Calculated properties

At the HSE level, Sr2SnMg2Se5 (I4mm) shows a computed smallest direct gap of 1.123 eV.

At the r2SCAN+SOC level, Sc5Ag4Cd (P4/mmm) shows a formation energy of -0.30 eV/atom.